1. KInSi2O6 (space group C2/c, #15): DFT-PBEsol Hill-averaged shear modulus G_H 56.23 GPa, aggregate Young's modulus Y (VRH) 143.6 GPa, highest zone-center phonon frequency of the computed cell 1003 cm-1, Poisson's ratio (Voigt–Reuss–Hill average) 0.277, v_L (polycrystal) 6.656 km s⁻¹, S-wave velocity of the polycrystalline material 3.698 km s⁻¹
2. Mg2LaZn3 (space group P6/mmm): DFT (r2SCAN) calculated electronic band gap 0.0 eV
3. Sc2O2S (space group P-3m1, #164): DFT-PBEsol long-wavelength index of refraction (isotropic average) 2.546, n_e − n_o -0.030
4. wurtz-stannite Cu2CdSiS4, at p = 5 GPa: DFT-PBEsol lowest Γ-point phonon frequency excluding acoustic modes (imaginary reported as negative) 41.99 cm-1